Computed values

r²SCAN run on baddeleyite-type hafnium dioxide, Ti-on-Hf substitution adjacent to a S-on-O substitution, 0 charge state, on the oxygen site with 4 hafnium neighbors between 2.14 and 2.25 Å finished: net Bader charge of one hafnium atom located 3.0 Å from the centre of the defect = 2.59 e, net Bader charge of one hafnium atom located 3.2 Å from the centre of the defect = 2.58 e, net Bader charge of one oxygen atom located 3.3 Å from the centre of the defect = -1.29 e, net Bader charge of one hafnium atom located 3.4 Å from the centre of the defect = 2.58 e, net Bader charge of one oxygen atom located 3.5 Å from the centre of the defect = -1.28 e, net Bader charge of one hafnium atom located 3.6 Å from the centre of the defect = 2.65 e